Computed values

Within B2GP-PLYP-D3(BJ)//ωB97X-D3(BJ), dissociative electron capture by gaseous WCl$_4$ to give WCl$_3$ + Cl⁻ (remark: not checked against measurements) is found to have a thermochemical reaction threshold ΔE(0 K) of 0.40 eV.
electron-impact cracking of CH$_2$Cl gas to CH$_2$⁺ + Cl + 2e⁻ was studied in PBE0-D3(BJ)//ωB97X-D3(BJ) (remark: not checked against measurements), where its thermochemical reaction threshold ΔE(0 K) equals 14.60 eV.
the gas-phase ion-pair formation e⁻ + InCp → In⁺ + Cp⁻ + e⁻ was studied in r²SCAN-D4//ωB97X-D3(BJ) (remark: not checked against measurements), where its thermochemical reaction threshold ΔE(0 K) equals 7.34 eV.
the gas-phase DEA pathway of BH$_2$(CO) with BH$_2$⁻ as the ionic fragment and CO as the neutral fragment was studied in r²SCAN-D4//ωB97X-D3(BJ) (remark: not checked against measurements; a ground state's spin is unsure), where its thermochemical reaction threshold ΔE(0 K) equals 2.12 eV.
the fragmentation of an isolated AlCl₂(NH₃) molecule into AlCl₂⁻ and NH₃ upon electron attachment was studied in ωB97M-V//ωB97X-D3(BJ) (remark: not checked against measurements), where its thermochemical reaction threshold ΔE(0 K) equals -1.31 eV.
Within B2GP-PLYP-D3(BJ)//ωB97X-D3(BJ), the gas-phase ion-pair formation e⁻ + HfBr(NMe2)3 → HfBr(NMe2)2⁺ + NMe2⁻ + e⁻ (remark: not checked against measurements) is found to have a thermochemical reaction threshold ΔE(0 K) of 9.75 eV.
Within B2GP-PLYP-D3(BJ)//ωB97X-D3(BJ), the gas-phase ion-pair formation e⁻ + PF5 → PF4⁺ + F⁻ + e⁻ (remark: not checked against measurements) is found to have a thermochemical reaction threshold ΔE(0 K) of 9.70 eV.
the gas-phase ion-pair formation e⁻ + AlMeI → AlMe⁺ + I⁻ + e⁻ was studied in r²SCAN-D4//ωB97X-D3(BJ) (remark: not checked against measurements), where its thermochemical reaction threshold ΔE(0 K) equals 7.06 eV.
the gas-phase dissociative ionization e⁻ + Si(vinyl)F → SiF⁺ + C2H3 + 2 e⁻ was studied in ωB97M-V//ωB97X-D3(BJ) (remark: not checked against measurements), where its thermochemical reaction threshold ΔE(0 K) equals 10.88 eV.
the gas-phase dissociative ionization e⁻ + HtBu-amd → (CH3)2CNHC(CH3)NC(CH3)3 + CH3⁺ + 2 e⁻ (parent molecule: N,N'-di-tert-butylacetamidine) was studied in r²SCAN-D4//ωB97X-D3(BJ), where its thermochemical reaction threshold ΔE(0 K) equals 13.23 eV.
Within PBE0-D3(BJ)//ωB97X-D3(BJ), the gas-phase dissociative ionization e⁻ + nPrCOOH → nPr⁺ (rearranged) + HOCO + 2 e⁻ (parent molecule: butyric acid) is found to have a thermochemical reaction threshold ΔE(0 K) of 11.11 eV.
the gas-phase dissociative ionization e⁻ + Ni(MeCp)(OH) → Ni(MeCp)⁺ + OH + 2 e⁻ was studied in B2GP-PLYP-D3(BJ)//ωB97X-D3(BJ) (remark: not checked against measurements; a ground state's spin is unsure), where its thermochemical reaction threshold ΔE(0 K) equals 10.77 eV.
the gas-phase reaction e + CH$_2$I$_2$ → CHI$_2$ + H⁺ + 2e was studied in ωB97M-V//ωB97X-D3(BJ), where its thermochemical reaction threshold ΔE(0 K) equals 17.55 eV.
the electron-induced dipolar dissociation of gaseous CH$_2$CN into H⁻ and CHCN⁺ (parent molecule: cyanomethyl radical) was studied in ωB97M-V//ωB97X-D3(BJ) (remark: not checked against measurements), where its thermochemical reaction threshold ΔE(0 K) equals 14.25 eV.
the gas-phase dissociative ionization e⁻ + ReO2Me → ReO2⁺ + CH3 + 2 e⁻ was studied in ωB97M-V//ωB97X-D3(BJ) (remark: not checked against measurements; a ground state's spin is unsure), where its thermochemical reaction threshold ΔE(0 K) equals 12.81 eV.
Within B2GP-PLYP-D3(BJ)//ωB97X-D3(BJ), the gas-phase dissociative electron attachment e⁻ + Ge(NHMe)4 → Ge(NHMe)3⁻ + NHMe (remark: not checked against measurements) is found to have a thermochemical reaction threshold ΔE(0 K) of 1.88 eV.
Within PBE0-D3(BJ)//ωB97X-D3(BJ), the gas-phase dissociative ionization e⁻ + Htfac → CF3C(OH)CHC(O)CH2⁺ (rearranged) + H + 2 e⁻ (parent molecule: trifluoroacetylacetone (enol)) is found to have a thermochemical reaction threshold ΔE(0 K) of 12.16 eV.
electron-impact ion-pair formation from gas-phase GaH$_2$(NH$_3$) producing GaH$_2$⁻ and NH$_3$⁺ was studied in B2GP-PLYP-D3(BJ)//ωB97X-D3(BJ) (remark: not checked against measurements), where its thermochemical reaction threshold ΔE(0 K) equals 9.67 eV.
Within r²SCAN-D4//ωB97X-D3(BJ), the gas-phase ion-pair formation e⁻ + InMeI → InI⁺ + CH3⁻ + e⁻ (remark: not checked against measurements) is found to have a thermochemical reaction threshold ΔE(0 K) of 9.49 eV.
Within r²SCAN-D4//ωB97X-D3(BJ), the gas-phase ion-pair formation e⁻ + PPhCl2 → PPhCl⁺ + Cl⁻ + e⁻ (remark: not checked against measurements) is found to have a thermochemical reaction threshold ΔE(0 K) of 7.13 eV.
the gas-phase dissociative ionization e⁻ + GeHBr → GeH⁺ + Br + 2 e⁻ was studied in CCSD(T)//ωB97X-D3(BJ) (remark: not checked against measurements), where its thermochemical reaction threshold ΔE(0 K) equals 11.16 eV.
electron-impact cracking of TiF$_3$(NH$_3$) gas to TiF$_2$(NH$_3$)⁺ + F + 2e⁻ was studied in r²SCAN-D4//ωB97X-D3(BJ) (remark: not checked against measurements), where its thermochemical reaction threshold ΔE(0 K) equals 12.52 eV.
electron-impact cracking of SnFI gas to SnF⁺ + I + 2e⁻ was studied in r²SCAN-D4//ωB97X-D3(BJ) (remark: not checked against measurements), where its thermochemical reaction threshold ΔE(0 K) equals 10.20 eV.
Within PBE0-D3(BJ)//ωB97X-D3(BJ), the gas-phase dissociative ionization e⁻ + SiEtF3 → SiEtF2⁺ + F + 2 e⁻ (remark: not checked against measurements) is found to have a thermochemical reaction threshold ΔE(0 K) of 14.33 eV.